clean h-La2O3(0001) surface, surface O atom (bonded to 4 La; 0.7 Å below the adsorbate-free surface's top heavy atom) beside intact adsorbed acetylacetone (enol), θ = 0.83 nm⁻² | r2SCAN+rVV10 (remark: at best metastable, as a reacted form is lower) | O-La bond length (min) 2.31 Å | max. O-La bond distance 2.83 Å